crystal  space group  method  remark  formation energy per atom [eV per atom]
orthorhombic VNi5  Cmmm, #65  LDA  doubtful: it includes the strain energy of another functional's geometry  -0.2
tetragonal Ta2TiNi  P4mm, #99  HSE06  doubtful: it includes the strain energy of another functional's geometry  -0.1
rhombohedral BiRhF6  R-3, #148  RPA@r2SCAN  doubtful: it includes the strain energy of another functional's geometry  -2.0
tetragonal Pt5SiAs  P4/mmm, #123  r²SCAN  -  -0.2